First-principles data

According to HSE06, fluorite-type CoSi2 (space group Fm-3m) has a DOS within ~0.2 eV of E_F of 0.260 states/eV per atom and a mean carrier speed at the Fermi energy of 9.802 10⁵ m/s.